Calculated properties

According to r2SCAN+rVV10, Pnma Ni2Si(001) on P42/mnm TaO2(100) has a work of separation of 1.95 J/m², a shortest distance across of 1.87 Å and a contact potential of -0.0161 eV.
At the r2SCAN+rVV10 level, Cu₂CdSnTe₄(101) [I4̄2m] covered by PtCoO₂(011̄2) [R3̄m] (remark: this method failed a lab check: work of separation) shows a work of separation of 1.23 J/m².
According to r2SCAN+rVV10, an Os(0001) coating on Si-ended La₂SiO₅(010) (remark: this method failed a lab check: a work of adhesion's change between two substrates) has a work of separation of 1.14 J/m², a work of adhesion (at most twice the metal's surface energy) of 1.14 J/m² and a contact angle of 134 degrees.
According to r2SCAN+rVV10, Pb(100) [Fm3̄m] covered by HoMg(100) [Pm3̄m], fit 4 has a work of separation of 2.21 J/m², a shortest distance across of 3.09 Å and a contact potential of -0.814 eV.